Task: estimate the r2SCAN meta-GGA result for Zr3Pt4 in R-3 (remark: +1.19 eV and +1.13 eV on other faces).
Answer: adsorption energy of H less that of CO by r2SCAN 1.60 eV